Calculated properties

r2SCAN+rVV10 run on monoclinic C14H11O4Rb in C2/c finished: bulk layer spacing d = 14.22 Å, shortest interlayer contact = 2.26 Å
r2SCAN+rVV10 run on monoclinic IrSr6N in C2/m finished: bulk layer spacing d = 6.35 Å, shortest interlayer contact = 4.41 Å
r2SCAN+rVV10 run on Ca8SnN2 in Immm finished: bulk layer spacing d = 5.93 Å, shortest interlayer contact = 4.01 Å
r2SCAN+rVV10 run on CaSbTe2F in P4/nmm finished: bulk layer spacing d = 15.17 Å, shortest interlayer contact = 3.71 Å
r2SCAN+rVV10 run on monoclinic CdCeCl6 in C2/m finished: bulk layer spacing d = 5.48 Å, shortest interlayer contact = 3.68 Å
r2SCAN+rVV10 run on monoclinic PdFeSe4 in C2/m finished: bulk layer spacing d = 5.12 Å, shortest interlayer contact = 3.21 Å
r2SCAN+rVV10 run on monoclinic yttrium(III) chloride (YCl3) in C2/m finished: bulk layer spacing d = 5.91 Å, shortest interlayer contact = 3.69 Å
r2SCAN+rVV10 run on Sc3SeBr7 in P3m1 finished: bulk layer spacing d = 6.22 Å, shortest interlayer contact = 3.84 Å